DFT results

Q: What does HSE06 hybrid DFT give for Bi2VSbO8 (space group I-4) (at 10 GPa)?
A: The computed minimum direct band gap is 3.481 eV.

Task: estimate the PBE0-1/3 result for KInS3 (space group Cmc21).
Answer: computed minimum direct band gap 2.196 eV